At the r²SCAN level, interstitial H (charge 0; as H on metal; nearest metals Zn at 1.8 Å, Zn at 1.8 Å, Zn at 1.9 Å, Zn at 2.8 Å and In at 3.2 Å) in amorphous InZnO_x (In/Zn = 1/2) (remark: not checked against measurements; a learned potential made the glass; this form is never the stable one in HSE06) shows a standard deviation of the whole ESR pattern from In, Ga and H hyperfine splittings of 14.4 mT, a standard deviation of the whole ESR pattern from In, Ga and H hyperfine splittings (without the nucleus that adds most) of 6.0 mT and a participation ratio of the spin (as a share of a cell of about 160 atoms) of 0.061.

According to r²SCAN, interstitial H (charge 0; as H on metal; nearest metals Zn at 1.9 Å, In at 2.7 Å, Ga at 2.9 Å, Ga at 3.2 Å and In at 3.2 Å) in am-InGaZnO4 (remark: not checked against measurements; a learned potential made the glass; the structure isn't a minimum in HSE06; this form is never the stable one in HSE06) has a standard deviation of the whole ESR pattern from In, Ga and H hyperfine splittings of 21.4 mT, a standard deviation of the whole ESR pattern from In, Ga and H hyperfine splittings (without the nucleus that adds most) of 8.3 mT and a participation ratio of the spin (as a share of a cell of about 170 atoms) of 0.025.

At the HSE06 on r²SCAN geometries level, an O vacancy (charge +1; the missing O was bonded to 2 In and 1 Ga; nearest metals In at 1.8 Å, In at 2.1 Å, Ga at 2.3 Å, In at 3.0 Å and Ga at 3.4 Å) in amorphous In-Ga-Zn oxide (In:Ga:Zn = 3:2:1) (remark: not checked against measurements; a learned potential made the glass; it may ionize in a larger cell; this form is never the stable one in HSE06) shows a standard deviation of the whole ESR pattern from In, Ga and H hyperfine splittings of 483.5 mT, a standard deviation of the whole ESR pattern from In, Ga and H hyperfine splittings (without the nucleus that adds most) of 29.1 mT and a participation ratio of the spin (as a share of a cell of about 170 atoms) of 0.030.

At the HSE06 on r²SCAN geometries level, an O vacancy (charge +1; the missing O was bonded to 2 Ga and 1 Zn; nearest metals Ga at 1.9 Å, Ga at 1.9 Å, Ga at 3.5 Å, Ga at 3.6 Å and Zn at 3.6 Å) in amorphous GaZnO_x (Ga/Zn = 1/1) (remark: not checked against measurements; a learned potential made the glass; the structure isn't a minimum in HSE06; this form is never the stable one in HSE06) shows a standard deviation of the whole ESR pattern from In, Ga and H hyperfine splittings of 66.3 mT, a standard deviation of the whole ESR pattern from In, Ga and H hyperfine splittings (without the nucleus that adds most) of 22.4 mT and a participation ratio of the spin (as a share of a cell of about 160 atoms) of 0.039.

According to HSE06 on r²SCAN geometries, interstitial H (charge 0; as H on metal; nearest metals In at 2.0 Å, In at 2.2 Å, Ga at 2.3 Å, In at 2.5 Å and In at 3.3 Å) in amorphous In-Ga-Zn-O (In:Ga:Zn = 4:2:3) (remark: not checked against measurements; a learned potential made the glass; this form is never the stable one in HSE06) has a standard deviation of the whole ESR pattern from In, Ga and H hyperfine splittings of 26.0 mT, a standard deviation of the whole ESR pattern from In, Ga and H hyperfine splittings (without the nucleus that adds most) of 19.2 mT and a participation ratio of the spin (as a share of a cell of about 170 atoms) of 0.032.

At the r²SCAN level, an O vacancy (charge +1; the missing O was bonded to 3 Ga; nearest metals Ga at 1.7 Å, Ga at 1.7 Å, Ga at 1.8 Å, Ga at 3.7 Å and Ga at 3.7 Å) in amorphous Ga2O3 (remark: not checked against measurements; a learned potential made the glass; this form is never the stable one in HSE06) shows a standard deviation of the whole ESR pattern from In, Ga and H hyperfine splittings of 73.8 mT, a standard deviation of the whole ESR pattern from In, Ga and H hyperfine splittings (without the nucleus that adds most) of 45.0 mT and a participation ratio of the spin (as a share of a cell of about 180 atoms) of 0.045.

According to LAK on r²SCAN geometries, an O vacancy (charge +1; the missing O was bonded to 1 In and 3 Zn; nearest metals Zn at 1.9 Å, In at 1.9 Å, Zn at 2.3 Å, Zn at 2.5 Å and Zn at 3.5 Å) in amorphous In-Ga-Zn-O (In:Ga:Zn = 1:1:2) (remark: not checked against measurements; a learned potential made the glass; this form is never the stable one in HSE06) has a standard deviation of the whole ESR pattern from In, Ga and H hyperfine splittings of 346.5 mT, a standard deviation of the whole ESR pattern from In, Ga and H hyperfine splittings (without the nucleus that adds most) of 3.8 mT and a participation ratio of the spin (as a share of a cell of about 160 atoms) of 0.047.

At the r²SCAN level, an O vacancy (charge +1; the missing O was bonded to 3 Ga; nearest metals Ga at 1.5 Å, Ga at 2.4 Å, Ga at 2.7 Å, Ga at 2.8 Å and Ga at 3.1 Å) in amorphous InGaO_x (In/Ga = 1/5) (remark: not checked against measurements; a learned potential made the glass; it may ionize in a larger cell; this form is never the stable one in HSE06) shows a standard deviation of the whole ESR pattern from In, Ga and H hyperfine splittings of 143.0 mT, a standard deviation of the whole ESR pattern from In, Ga and H hyperfine splittings (without the nucleus that adds most) of 42.3 mT and a participation ratio of the spin (as a share of a cell of about 180 atoms) of 0.029.